## Y5Co2Cu in Fmmm, neutral Cu antisite on the Co site (Cu_Co), vs. pure elements, 32 atoms/cell
PET-OMat-S (machine-learned potential) results
ΔE_f: 0.18 eV

## BaHAt in P4/nmm, neutral vacancy on the H sublattice (V_H), vs. pure elements, 24 atoms/cell
HSE06 hybrid DFT results
remark: doubtful: it includes the strain energy of another functional's geometry
ΔE_f: 1.13 eV